With GGA-PBEsol, we obtain for Rh2In5 (space group C2/m, monoclinic) (remark: without LO-TO splitting) a maximum zone-center phonon frequency (no LO-TO splitting) of 216 1/cm.
With GGA-PBEsol, we obtain for AgCu3Al2 (space group P3m1) (remark: without LO-TO splitting) a maximum zone-center phonon frequency (no LO-TO splitting) of 316 1/cm.
With GGA-PBEsol, we obtain for Mn2Fe5Co (space group P3m1, trigonal) (remark: without LO-TO splitting) a maximum zone-center phonon frequency (no LO-TO splitting) of 326 1/cm.
Calculations on SrCa2Au (space group P4mm, tetragonal) with PET-MAD-S 1.6 (machine-learned potential) (remark: without LO-TO splitting) yield a maximum zone-center phonon frequency (no LO-TO splitting) of 167 1/cm.
Calculations on BaSrZr2O6 (space group I-42m) with rigid-ion Morse (force field) (remark: without LO-TO splitting) yield a maximum zone-center phonon frequency (no LO-TO splitting) of 943 1/cm.
With GGA-PBEsol, we obtain for Sc3RhIn3Sn2 (space group P-62m) (remark: without LO-TO splitting) a maximum zone-center phonon frequency (no LO-TO splitting) of 218 1/cm.
Calculations on Ga2BP3 (space group P3m1, trigonal) with GGA-PBEsol (remark: without LO-TO splitting) yield a maximum zone-center phonon frequency (no LO-TO splitting) of 719 1/cm.
Calculations on SrYAgSSe2 (space group Cmcm) with GGA-PBEsol (remark: without LO-TO splitting) yield a maximum zone-center phonon frequency (no LO-TO splitting) of 258 1/cm.